1. amorphous HfO₂ with an Os₃Y overlayer: r2SCAN (remark: a learned potential made the glass; this method failed a lab check: effective work function on HfO₂) effective work function 3.605 eV
2. β-AlGaO3/β-Al0.75Ga1.25O3 on β-Al0.25Ga1.75O3(001): a dielectric-dependent hybrid + spin-orbit coupling (remark: this method failed a lab check: barrier for holes) hole barrier from the first layer into the second -0.044 eV
3. monolayer WS2 on Cd(10-10): r2SCAN+rVV10 with HSE06 band edges (remark: this method failed a lab check: a barrier's change between two contacts, against spectra) electron barrier 0.496 eV, hole barrier 1.571 eV
4. hexagonal Nb₃S₄(10-10) grown on tetragonal Ti₅Si₄(001): r2SCAN+rVV10 work of separation 1.94 J/m², shortest distance across 2.33 Å, contact potential 0.04 eV